Calculations on (0001)-oriented wurtzite Al$_{0.67}$Sc$_{0.33}$N between short-circuited titanium-terminated TiN(111) electrodes (8 cation planes thick, ordered alloy with zigzag chains of the rarer cation, rock-salt TiN strained to fit the film, abrupt single-domain model, polarized from bottom to top, with one added H atom in the layer of cation plane 6 from the bottom, one per 55 Å², neutral cell, planes counted from the interface that the polarization points away from) with r2SCAN+rVV10 (remark: not checked against measurements; the electrode is strained by up to 5.6%) yield a mean Bader charge per cation in cation plane 1 of 2.14 e, a mean Bader charge per cation in cation plane 2 of 2.23 e, a mean Bader charge per cation in cation plane 3 of 2.23 e, a mean Bader charge per cation in cation plane 4 of 2.23 e, a mean Bader charge per cation in cation plane 5 of 2.23 e and a mean Bader charge per cation in cation plane 6 of 2.23 e.